First-principles data

With harmonic transition-state theory on rev-vdW-DF2, we obtain for NH<sub>3</sub>* → NH<sub>2</sub>* + H* on EtCp-precovered Ru(0001) (1.3 EtCp/nm²) (simulation cell of 1.59 nm² in the surface plane) (remark: this method missed its lab check on clean surfaces' barriers; any barrier to entering the layer is left out) a log10 of the probability of reaction per impinging gas molecule at 300 °C, provided the layer does not block it of -3.7.
With harmonic transition-state theory on rev-vdW-DF2, we obtain for HF(a) → F(a) + H(a) on the Mo(110) surface predosed with carbon to a coverage of 11.6 atoms/nm² (simulation cell of 1.12 nm² in the surface plane) (remark: this method missed its lab check on clean surfaces' barriers; the layer has a lower arrangement that the search missed; the surface itself rearranges; counts from the reactant's rearranged layer; the search may have missed a lower arrangement of the layer; may include a further rebuilding of the surface; any barrier to entering the layer is left out) a log10 of the probability of reaction per impinging gas molecule at 300 °C, provided the layer does not block it of -0.5.